Calculated properties

LAK run on Co-Cu-Al compound Co3CuAl4 [P2/m, monoclinic], ε_[001] = +3.6%, uniaxial finished: density of states N(E) averaged over approximately EF ± 0.2 eV = 0.483 states/eV per atom